According to PBE, IrCoAl2 (P4/mmm) (+2.4% uniaxial strain along [001]) has a net spin moment of 0.07 μB/atom. At the PBE level, Fe3Co2Pd (Cmmm) shows a net spin moment of 2.09 μB/atom. According to PBEsol, VPbO$_4$ (No. 65) (remark: not the ground state) has a net spin moment of 0.13 μB/atom. According to PBE, Ni$_2$MnGa (No. 225) has a net spin moment of 1.04 μB/atom. As measured, Ni2MnGa (Fm-3m) has a saturation moment per atom of 1.04 μB.